| Crystal | Case | Theory | Remark | Segregation energy at the most favorable segregation site, referenced to the lowest-energy bulk Mo site (negative means segregation is favorable) [eV] |
|---|---|---|---|---|
| Mn-decorated Σ13(510)/[001] STGB in bcc-Mo | GB solute coverage = 1.32 atoms nm⁻² | RPBE | the same calculation in r2SCAN missed its lab check | -0.53 |